First-principles data

When B on Ge's site in cristobalite-like GeSe2 in I-42d is calculated with HSE, the distance from the B atom to its nearest neighbour, Se (charge +1) is 1.92 Å, the displacement of the B atom from the lattice site (charge +1) is 0.66 Å, the distance from the B atom to its nearest neighbour, Se (charge -1) is 2.05 Å and the displacement of the B atom from the lattice site (charge -1) is 0.01 Å.
When wurtzite AlN with Zn on 25% of the cation sites and Si on 25% of the cation sites (stress-free, one quasi-random Al24Zn12Si12N48 cell, single domain) is calculated with r²SCAN+rVV10 (remark: not checked against measurements), the piezoelectric constant e33 is 1.09 C/m², the piezoelectric constant e31 is -0.47 C/m², the piezoelectric constant e15 is -0.30 C/m² and the piezoelectric constant e31,f of a clamped film is -0.76 C/m².